Calculated properties

reaction Ti(cyclo[CCHCHCHCH])(Cp)* → Ti(Cp)* + cyclo[CCHCHCHCH]* on Si/Ti-terminated Ti5Si3(0001) by harmonic transition-state theory on optB88-vdW//rev-vdW-DF2 (remark: the same calculation in rev-vdW-DF2 missed its lab check on barriers; the program warned about an electronic state; the path may rise further; only an estimate, as no saddle converged) → log10 of the reverse rate coefficient in s⁻¹ per surface site at 300 °C, for unit coverages of the reacting species 7.5
reaction Al(C2H5)(Cp)* → Al(C2H5)* + (Cp)* on Al-terminated NiAl(100) by harmonic transition-state theory on optB88-vdW//rev-vdW-DF2 (remark: the same calculation in rev-vdW-DF2 missed its lab check on barriers) → log10 of the reverse rate coefficient in s⁻¹ per surface site at 300 °C, for unit coverages of the reacting species 0.4
reaction Mo(CH3C(O)CC(CH3)O)(acac)* → Mo(acac)* + CH3C(O)CC(CH3)O* on Mo(110) precovered with 11.4 O per nm², 1.75 nm² cell, acac: acetylacetonate by harmonic transition-state theory on optB88-vdW//rev-vdW-DF2 (remark: the same calculation in rev-vdW-DF2 missed its lab check on clean surfaces' barriers; the layer has a lower arrangement that the search missed; the layer rearranges into a higher form than its reference, and a lower one may exist; the barrier may be too low, as DFT didn't follow the whole path) → log10 of the reverse rate coefficient in s⁻¹ per surface site at 300 °C, for unit coverages of the reacting species -11.5
the reaction Ir(C2H4)2(Cp)* + H* → Ir(C2H4)2* + CpH* on Ir(100) by harmonic transition-state theory on RPBE//rev-vdW-DF2 (remark: a bond is so stretched that an adsorbate may be little more than its pieces; only an estimate, as no saddle converged) → log10 of the reverse rate coefficient in s⁻¹ per surface site at 300 °C, for unit coverages of the reacting species -14.0
step HCOOH* → HCO* + OH* on the (111) surface of rhodium precovered with 1.9 (Cp) per nm², in-plane cell area 1.57 nm² by harmonic transition-state theory on r²SCAN+rVV10//rev-vdW-DF2 (remark: the same calculation in rev-vdW-DF2 missed its lab check on clean surfaces' barriers; the slab's lower magnetic state isn't used) → log10 of the reverse rate coefficient in s⁻¹ per surface site at 300 °C, for unit coverages of the reacting species 7.9
SiCl₃* dissociation to SiCl₂* + Cl* on the Ru/Si termination of CsCl-type RuSi(110), Si-precovered at 14.4 nm⁻², in-plane cell area 0.97 nm² by harmonic transition-state theory on r²SCAN+rVV10//rev-vdW-DF2 (remark: the same calculation in rev-vdW-DF2 missed its lab check on clean surfaces' barriers; the surface itself rearranges) → log10 of the reverse rate coefficient in s⁻¹ per surface site at 300 °C, for unit coverages of the reacting species 6.4
SiH₃CH₃* → SiH₂CH₃* + H* over Si-terminated NbSi₂(101̄2) in the presence of 7.8 CH₃ per nm², in-plane cell area 1.53 nm² by harmonic transition-state theory on r²SCAN+rVV10//rev-vdW-DF2 (remark: the same calculation in rev-vdW-DF2 missed its lab check on clean surfaces' barriers; the surface itself rearranges; the layer rearranges into a higher form than its reference, and a lower one may exist; an adsorbed state may be short-lived; the barrier may be far too high, as the path may not begin at the reactant's lowest pose; may include a further rebuilding of the surface) → log10 of the reverse rate coefficient in s⁻¹ per surface site at 300 °C, for unit coverages of the reacting species 9.1
reaction Al(iPr-amd)Cl2* → AlCl2* + iPr-amd* on Al/Cu-terminated θ-CuAl2(101), iPr-amd: N,N'-diisopropylacetamidinate by harmonic transition-state theory on RPBE//rev-vdW-DF2 → log10 of the reverse rate coefficient in s⁻¹ per surface site at 300 °C, for unit coverages of the reacting species 1.7, log10 of the reactive sticking coefficient at 300 °C -24.5